Simulation summary

According to HSE06, a Si_C-Ga_Si pair in 4H-SiC (4H polytype, charge 0, spin 1/2, on the hexagonal site of Si and the quasi-cubic site of C, about Cs symmetry, nucleus: C with 3 Si at 1.86 to 1.87 Å and 1 Ga at 1.96 Å, 3.21 Å from the atom with the most spin, mean of 2 alike) has a ¹³C Fermi contact term a of 11.9 MHz, a ¹³C anisotropic hyperfine parameter b (A∥ = a + 2b) of 7.70 MHz, an integrated spin magnetization in the atom's Voronoi volume of 0.070 electrons, a net s-electron spin within the atom's projector augmented-wave sphere of 0.003 electrons and an integrated p spin density inside the atomic PAW sphere of 0.040 electrons.

According to PBEsol on HSE06 geometries, the point defect Au_C in diamond (C) (charge -1, spin 1, about C3v symmetry, nucleus: C with 3 C at 1.47 to 1.50 Å and 1 Au at 1.91 Å, 1.91 Å from the atom with the most spin, mean of 3 alike) has a ¹³C Fermi contact term a of 12.4 MHz, a ¹³C anisotropic hyperfine parameter b (A∥ = a + 2b) of 17.3 MHz and an integrated spin magnetization in the atom's Voronoi volume of 0.286 electrons.